DFT results

- Co2AlSi2 (P-3m1), Sb_{Al} defect, on 1 of 6 sublattice sites: DFT (LDA) (remark: doubtful: it includes the strain energy of another functional's geometry) ΔE_sub 2.8 eV
- kesterite CZTS, Lu_{Sn} defect, on 1 of 4 sublattice sites: OFR2 (remark: doubtful: it includes the strain energy of another functional's geometry) ΔE_sub -2.9 eV
- In8N3As5 (I-4m2), Si_{As} defect (site 1 of 2), on 1 of 10 sublattice sites: SOGGA ΔE_sub 1.2 eV
- Pb3Sn3SSe5 (P3m1), Sb_{Sn} defect (site 2 of 3), on 1 of 12 sublattice sites: DFT (r2SCAN) (remark: doubtful) ΔE_sub 0.9 eV
- Mn5Si3-type Zr5Si3 (P63/mcm), Cr substituting for Zr (8-fold site), 1 in 20: DFT (r2SCAN) ΔE_sub 1.6 eV
- BaCu3O4 (Cmmm), Se substituting for Cu (site 2 of 2), 1 in 12: DFT (r2SCAN) ΔE_sub 1.6 eV
- stannite Cu2HgSiTe4, Sb_{Te} defect, on 1 of 16 sublattice sites: DFT (PBEsol) ΔE_sub 0.7 eV
- YTi2Co3 (P4/mmm), Sc_{Ti} defect, on 1 of 8 sublattice sites: hybrid DFT (HSE06) (remark: doubtful: the cells may be in different spin or electronic states, so their differences needn't come from the stated change) ΔE_sub -8.7 eV